Computed values

Q: What does r²SCAN give for molybdenum incorporated on the aluminum sublattice at the Σ5 (210) symmetric tilt grain boundary about [001] in CsCl-type RuAl (0.84 at/nm² of solute) (remark: not checked against measurements; the solute's site lies off the boundary plane)?
A: The segregation energy from the same sort of site in bulk RuAl (negative if bound) (most stable site) is -0.01 eV.